{"compound": "the gas-phase reaction Ta(nPr)F4 → TaHF4 + propene", "method": "transition-state theory on r2SCAN-D4//PBE0-D3(BJ)", "remark": "not checked against measurements; the saddle lies below the separated products", "decadic logarithm of k∞ in s⁻¹ at a temperature of 200 °C": -1.1, "decadic logarithm of k∞ in s⁻¹ at a temperature of 300 °C": 1.3, "decadic logarithm of k∞ in s⁻¹ at a temperature of 400 °C": 3.1}